First-principles data

Calculations on delafossite CoCuO<sub>2</sub> with Meep, on r2SCAN+U with the gap of HSE06 yield a wire-grid extinction ratio at 248 nm of 49.2 dB and a wire-grid transmittance at 248 nm of 40 %. With GGA-PBEsol, we obtain for Li2In3Ge3 (I-4m2) a volume of 22.7 Å³ per atom.